Computed values

Formula	Symmetry	System	Functional	Remark	Formation enthalpy [eV]
monoclinic CsTe4	P21/c, #14	neutral interstitial Te (Te(i)), supercell size: 40 atoms, chemical potential limit: Cs-rich	DFT (PBEsol)	-	1.4
RhCo3	P63/mmc	neutral Rh-on-Co antisite, 24-atom cell, Co-rich	DFT (r2SCAN)	-	0.2
orthorhombic FeLa2RuSi4	Amm2, #38	neutral Fe antisite on the Si site (Fe(Si)) (site 2 of 4), 32-atom simulation cell, with respect to the elemental phases	DFT (r2SCAN)	doubtful: it includes the strain energy of another functional's geometry	2.0
Zr2MoB6	P6/mmm	neutral B interstitial, 27-atom cell, from the pure elements	SCAN+rVV10	doubtful: it includes the strain energy of another functional's geometry	4.2